Calculated properties

We ran r2SCAN meta-GGA on Ga8Gd7PrO24 (120) (Cm) and found that its surface energy is 1.37 J/m2.

When Pd2USi2 (101) (I4/mmm) is calculated with r2SCAN meta-GGA, the surface energy is 1.67 J/m2.

We ran r2SCAN meta-GGA on TlAsO2 (100) (Pbcm) and found that its surface energy is 0.10 J/m2.

We ran r2SCAN meta-GGA on TaLi2O3 (103) (Immm) and found that its surface energy is 1.12 J/m2.

When TaLiTeO6 (10-11) (R3) is calculated with DFT (PBEsol) (remark: may be polar), the surface energy is 1.42 J/m2.

We ran r²SCAN+rVV10 on Ta3Ge (100) (P4_2/n) and found that its surface energy is 2.95 J/m2.

We ran r²SCAN+rVV10 on rocksalt InSb (210) and found that its surface energy is 0.56 J/m2.

When the (150) surface of TiWB (Cmcm) is calculated with r2SCAN meta-GGA, the surface energy is 3.21 J/m2.

We ran r2SCAN meta-GGA on GaCu4Ce (110) (Cmmm) and found that its surface energy is 1.34 J/m2.

When P4O6 (311) (I-43m) is calculated with r²SCAN+rVV10 (remark: perhaps lowered by a distortion), the surface energy is 0.07 J/m2.

When In4AgBa (041) (Cmcm) is calculated with r2SCAN meta-GGA (remark: perhaps lowered by a distortion), the surface energy is 0.59 J/m2.

When WMgYNaO6 (001) (P2_1) is calculated with r2SCAN meta-GGA (remark: may be polar), the surface energy is 1.85 J/m2.